| Formula | System | Functional | Remark | Result |
|---|---|---|---|---|
| bare Cu(111) vs. a-SiO2 (4.1 OH/nm²) | initial uptake of trimethylaluminium after the inhibitor bis(dimethylamino)dimethylsilane (100 Pa; a full layer wherever it stays), precursor supplied at 10 Pa | transition-state theory on rev-vdW-DF2//r²SCAN+rVV10 (no better than guessing on published processes) | this method missed its lab check on sticking probabilities; first steps on ideal surfaces, not a film's selectivity; one patch of a glass that a learned potential made; the limits are for a further step that takes 1 s or no time; the slab has a lower form; this approach missed its lab check on selectivity; uptake on Cu(111) may be too high; uptake on SiO2 is rough | lower limit of log10 r_uptake(Cu(111)) − log10 r_uptake(SiO2) at 150 °C 0.8; lower limit of log10 r_uptake(Cu(111)) − log10 r_uptake(SiO2) at 250 °C 0.9; upper limit of the common logarithm of the uptake rate on Cu(111) divided by that on SiO2, 150 °C 8.4; upper limit of the common logarithm of the uptake rate on Cu(111) divided by that on SiO2, 250 °C 7.8 |
| CH3C(CH2)CHC(CH2)CH2* → CH3C(CH)CHC(CH2)CH2* + H* on Ru(10-15) | - | rev-vdW-DF2 | not checked against measurements | reaction energy with each species adsorbed separately 0.09 eV |
| inward diffusion of H at the Pd(100) surface | 1.6 H atoms/nm², from its most stable site up to 2.15 Å deep to that 2.15 to 4.3 Å deep | rev-vdW-DF2 | - | overall classical barrier height (ZPE excluded) 0.22 eV; ΔZPE‡ -0.01 eV; preexponential factor A at 300 °C 9.3e+12 s⁻¹ |
| the gas-phase reaction Ni(hfac)2 → Ni(hfac) + hfac | hfac: hexafluoroacetylacetonato | r²SCAN-D4//PBE0-D3(BJ) | not checked against measurements; a ground state's spin is unsure | bond dissociation energy at 298 K (as an enthalpy) 391.5 kJ mol⁻¹ |